Calculated properties

| compound | case | theory | remark | EB(Zr 3d5/2) − EB(substrate Zr 3d5/2) [eV] |
|---|---|---|---|---|
| clean m-ZrO2(-111) | surface Zr atom (bonded to 6 O, and to Cl of the adsorbate; 1.3 Å below the adsorbate-free surface's top heavy atom) beside reacted HCl (split into Cl (on Zr) and H (on O)), coverage 0.75 per nm² | HSE06 ΔSCF on r²SCAN+rVV10 geometries | its lab check passed, but had no case like this; other products may be lower; less sure for a transition metal in a compound | 0.06 |